r²SCAN gives H_i near the Al2O3/InP(001) interface with In termination (0.3 Å into the InP from interface 2, the lower cation-terminated (001) face of InP against Al2O3, bonded to 1 O at charge +1, bonded to 1 O at charge -1) (remark: one site in one model; shallow levels aren't counted; includes a wider rearrangement of the stack) a sole stable charge state within the InP band gap of 1 e.